Computed values

Calculations on ZrTaN2 (C2/m, no. 12) with TPSS yield a density of states N(E) averaged over approximately EF ± 0.4 eV of 0.335 states/eV per atom.